| formula | symmetry | case | theory | remark | result |
|---|---|---|---|---|---|
| O3* → O2* + O* on Cp-precovered Rh(211) (1.7 Cp/nm²) | - | slab cell with a surface area of 1.78 nm² | optB88-vdW//rev-vdW-DF2 | the same calculation in rev-vdW-DF2 missed its lab check on clean surfaces' barriers; the search may have missed a lower arrangement of the layer; no saddle was found on the path | energy of the proposed path's top relative to the gas-phase reactant -3.35 eV |
| clean silicon (001) 2×1 surface with SB steps of the rebonded type | - | reaction SbH3(g) → SbH2* + H* (dissociative adsorption) at the two atoms of the upper terrace's last dimer (bare Si and bare Si), in-plane supercell area 4.73 nm² | RPBE//r2SCAN+rVV10 | not checked against measurements; the steps were kept buckled, though a level form with spins is lower in some methods | reaction energy (from the separated reactants to the product) -1.95 eV |
| (CH3)3CNH2(a) → CH3C(CH2)(CH3)NH2(a) + H(a) on Ru(0001) precovered with 2.9 trimethylenemethane/nm² | - | 1.02 nm² cell, tmm: trimethylenemethane | rev-vdW-DF2 | this method missed its lab check on clean surfaces' barriers; it binds differently on the clean surface | energy of the transition state less that on the clean surface, both relative to the gas 1.42 eV |
| zinc oxide (ZnO) | - | Sn-Si pair (Sn_Zn–Si_Zn), lowest-energy configuration for each charge state | DFT (r2SCAN) | not checked against measurements | lowest principal value of the elastic dipole (positive if it expands the crystal) (charge +2, Fermi level at the valence band top) 8.2 eV; middle principal value of the elastic dipole (positive if it expands the crystal) (charge +2, Fermi level at the valence band top) 8.6 eV; highest principal value of the elastic dipole (positive if it expands the crystal) (charge +2, Fermi level at the valence band top) 15.3 eV |
| c-In2O3 | - | Ca-for-In substitution (Ca_In), In site in a shell of 6 O, mean radius 2.18 Å, charge states 0 and -1 with net moments of 1 μB and 0 μB respectively | HISS | the same atoms are lower as another defect; the host also self-traps holes; such values missed their lab check | vertical photoionization energy (hole release from charge 0) 2.58 eV |
| monoclinic HfO2 | - | H-Y pair (H_i–Y_Hf), spin magnetic moments of 1 and 0 μB in charge states -1 and -2, respectively, metastable in charge state -2 | HISS | one charge is never the lowest (negative U); a lower electronic state was found; the pair isn't bound at some charges; such values missed their lab check | relaxation energy (charge -1, from the geometry of charge -2) 0.90 eV; Huang Rhys factor (charge -1, from the geometry of charge -2) 25; effective phonon energy (charge -1, along the -1/-2 configuration coordinate) 28 meV; relaxation energy (charge -2, from the geometry of charge -1) 0.68 eV; Huang Rhys factor (charge -2, from the geometry of charge -1) 18; effective phonon energy (charge -2, along the -1/-2 configuration coordinate) 28 meV |
| Ir | Fm-3m, No. 225 | Cl-O pair (both atoms off-center substitutionals on Ir sites), 108-site supercell, r = 2.23 Å, lattice-site spacing 2.72 Å, no neighbours of the host in common, Cl with 4 Ir neighbours, O with 2 Ir neighbours | DFT (r2SCAN) | - | change in the relaxation volume on pairing -0.5 Å³; largest displacement of a host atom 0.12 Å; Bader charge of Cl -0.22 e; shortest Cl-Ir distance 2.37 Å; displacement of Cl off the lattice site 0.64 Å; Bader charge of O -0.77 e |
| a shorted capacitor of polar (Pca21) Hf0.5Zr0.5O2 (001) between Ta-ended TaN(111) electrodes | - | 8 cation planes thick, ordered alloy, rock-salt TaN strained to fit the film, abrupt single-domain model, polarization counted from cubic fluorite, with 1/2 O added for each outermost cation at its top interface, at the top electrode | PBEsol with a finer k-mesh on r2SCAN+rVV10 geometries | the same calculation in r2SCAN+rVV10 missed its lab check; an electrode reconstructed; includes any change in the interface's bonding | change in the electron barrier on polarization switching (pointing away from the electrode minus toward it) -0.39 eV |
| iridium oxide (IrO2) | P42/mnm, No. 136 | In_i migration | PBEsol on r2SCAN geometries | not checked against measurements; a structure wasn't relaxed in its final electronic state | solution energy at the highest saddle (against bulk In) 4.74 eV |
| hydrogenated amorphous silicon, with 10% H (modelled as H12Si108) | - | reaction Si-H + CH3OH → Si-OCH3 + H2 of one molecule with one Si-H bond, at the bond with the lowest transition state found | r2SCAN on r2SCAN+rVV10 geometries | barely checked against measurements; a learned potential made the glass; probably about 0.2 eV too low, to judge by coupled cluster on molecules | activation barrier (from the molecule's lowest state beside the bond) 1.37 eV |
| Cr at the Σ9 (114)[1-10] symmetric tilt grain boundary in bcc Mo | - | one solute atom per 0.84 nm² | DFT (r2SCAN) | not checked against measurements | free-surface segregation energy from a substitutional site in bulk Mo (negative if bound) (solute at its most stable site on either fracture surface) -0.76 eV |
| amorphous In-Ga-O with In:Ga = 1:5 | - | Ga atom (neighbours O at 1.85, 1.85, 1.87, 2.02 and 2.35 Å; nearest metal Ga at 2.76 Å; 4.1 Å from the defect) at an O vacancy with one H 2.1 Å away (charge 0; as H on metal; the missing O was bonded to 3 Ga; the metals nearest to the vacant site are Ga at 1.7 Å, Ga at 2.2 Å, Ga at 2.4 Å, Ga at 3.2 Å and Ga at 3.4 Å) | HSE06 on r2SCAN geometries | a learned potential made the glass; this form is never the stable one in HSE06 | net s spin on the atom (in its PAW sphere) 0.002 electrons; net p spin on the atom (in its PAW sphere) 0.002 electrons; net d spin on the atom (in its PAW sphere) 0.000 electrons |
| Al substituting for Ni at the Σ3 (111)[1-10] symmetric tilt boundary in fluorite NiSi2 | - | most favorable segregation site, 1 solute per 0.88 nm² | DFT (r2SCAN) | - | shortest Al-Ni distance from the solute 2.43 Å; shortest Al-Si distance from the solute 2.50 Å; Bader charge of the Al solute 1.90 e; Voronoi volume of the Al solute 17.3 Å³ |
| regular Ga–O bond near the a-SiO2/β-Ga2O3(-201) interface | - | 0.0 Å into the β-Ga2O3 from interface 1, total charge 0, reaction: Ga-O + HF → Ga-F + H-O | hybrid DFT (HSE06) | one path at one site in one model; may include a change elsewhere in the stack; not checked against measurements | reaction energy (final less initial state) 0.17 eV |
| amorphous In-Ga-O with In:Ga = 1:2 | - | Ga atom (bonded to 5 O at 1.89 to 1.97 Å), pristine, quenched model 3 | LAK on r2SCAN geometries | such values missed their lab check; a learned potential made the glass | quadrupole coupling C_Q of ⁷¹Ga -9.8 MHz |
| gas-phase Rh(C2H4)2(acac) + PH3 oxidative addition yielding RhH(C2H4)2(acac)(PH2) | - | acac: acetylacetonate | transition-state theory with Eckart tunneling on r2SCAN-D4//ωB97X-D3(BJ) | the same calculation in ωB97M-V missed its lab check on rates; may be far slower at low pressure | log10 of the rate constant in cm³ molecule⁻¹ s⁻¹ (100 °C, high-pressure limit) -19.2; log10 of the rate constant in cm³ molecule⁻¹ s⁻¹ (200 °C, high-pressure limit) -18.0; log10 of the rate constant in cm³ molecule⁻¹ s⁻¹ (300 °C, high-pressure limit) -17.2; log10 of the rate constant in cm³ molecule⁻¹ s⁻¹ (400 °C, high-pressure limit) -16.6 |
| InP (110) surface, bare before adsorption, with 10.9 × 10¹⁴ Br atoms/cm² adsorbed | - | 1.47 nm² slab cell | r2SCAN+rVV10 | a rebuilt layer, which a real surface needn't reach; from a provisional projection | mean ICOHP of the intact back bonds to P before the modification (surface In bonded to 1 Br of the added atoms) -4.33 eV; mean ICOHP of the intact back bonds to P after the modification (surface In bonded to 1 Br of the added atoms) -4.20 eV |
| a 2-atom Nb cluster on bare tetragonal W2N(001), of the β-Mo2N type | - | lowest form found, unreacted with the surface | DFT (PBEsol) | the same calculation in r2SCAN+rVV10 missed its lab check; rests on an intact structure that is metastable against reacting with the surface; the surface is metastable, as it has a lower form | binding energy per atom against isolated adatoms (positive if bound) 0.25 eV; energy to detach one atom as an isolated adatom 0.50 eV; energy per atom relative to the bulk metal 1.04 eV |
| MgO | Fm-3m | F on O's site next to a vacancy of Mg, charge 0, spin 1/2, about C4v symmetry, nucleus: O with 5 Mg at 2.01 to 2.06 Å, 3.06 Å from the atom with the most spin, mean of 4 alike | hybrid DFT (HSE06) | HSE06, which gave the structure, may spread the hole too far | net p spin on the atom (in its PAW sphere) 0.023 electrons |
| monoclinic ZrO2 | P21/c, No. 14 | C-C pair (C_O–C_O), charge -1, spin 1/2, on the O site with 4 Zr at a mean 2.21 Å and the O site with 3 Zr at a mean 2.09 Å, about C1 symmetry, nucleus: Zr with 6 O at 2.11 to 2.21 Å and 1 C at 2.41 Å, 2.95 Å from the atom with the most spin | DD-PBE0 on HSE06 geometries | hardly checked against measurements for such a metal; this charge is never the stable one; much of the isotropic part may be the PAW potential's error; the isotropic part is numerically unsure by about 3 MHz; the orbital term is left out, and may be large; the isotropic part lacks core polarization | isotropic ⁹¹Zr hyperfine coupling a -36.7 MHz |
| non-crystalline Si2N2O | - | reaction Si-N + H2S → Si-SH + H-N of one molecule with one Si-N bond, a single 1.75 Å bond taken as typical, Si under attack has 1 Si–O and 3 Si–N bonds, leaving N bridges 3 Si with angles of 87° and 134° to the attacked bond | transition-state theory on r2SCAN+rVV10 | not checked against measurements; a learned potential made the glass; may be several orders of magnitude too high; the attacked bond doesn't fully break; no tunnelling or back reaction | log10 of the rate constant in s⁻¹ (once the molecule is beside the bond, 25 °C) -49.5; log10 of the rate per bond in s⁻¹ (in equilibrium with the gas at 1 bar, 25 °C) -59.6 |
| cubic Y2O3 | Ia-3 | F on O's site next to Hf on Y's site, charge -2, spin 1, on the Y site with 6 O at a mean 2.28 Å, about C1 symmetry, nucleus: Y with 6 O at 2.23 to 2.39 Å, 3.8 Å from the atom with the most spin | r2SCAN on HSE06 geometries | - | net spin on the atom (in its Voronoi cell) 0.138 electrons |
| third transition state in the aqueous cleavage of the Ga-O bond of Ga(OH)2(H2O)-OSi(OH)3 (a cluster model of a silicate of Ga) by H2O2 (keeping its O-O bond) | - | 3 further explicit waters, etchant at 1 mol/L, a path on which the metal first binds the new group; at this point: 2 H transfers | B3LYP-D4/C-PCM | - | Ga-O distance (bond to the leaving group) 1.934 Å; magnitude of the imaginary frequency 560 cm-1 |
| gas-phase dissociative ionization e⁻ + AlMe2(OPh) → AlMe2⁺ + OPh + 2 e⁻ | - | - | CCSD(T)//ωB97X-D3(BJ) | not checked against measurements | thermochemical threshold energy at 0 K 10.64 eV |